Calculated properties

Compound; Space group; Theory; Remark; K/μ; P-wave velocity V_P [km/s]; Shear-wave speed c_s [km/s]; Mean acoustic wave velocity [km/s]; Debye temperature T_D [K]; Amorphous limit of the lattice thermal conductivity [W/(m·K)]
Ti₄ZnN₂S; No. 187; DFT-r2SCAN; metallic, and in good metals electrons carry most of the heat; 1.49; 7.72; 4.60; 5.09; 652; 1.7